Calculated properties

Q: What does r2SCAN ΔSCF on r2SCAN+rVV10 geometries give for a surface Al atom (bonded to 3 O, and to Ru of the adsorbate; 0.5 Å above the adsorbate-free surface's top heavy atom) beside intact adsorbed RuCp2 on Al₂O₃(0001) (α phase, clean surface) (coverage 0.73 per nm²) (remark: its lab check passed, but had no case like this)?
A: The EB(Al 2p3/2) − EB(substrate Al 2p3/2) is -0.46 eV, the initial-state part of BE(Al 2p3/2) − BE(substrate Al 2p3/2) is -0.27 eV and the screening component of the substrate-referenced aluminum 2p3/2 binding-energy shift is -0.19 eV.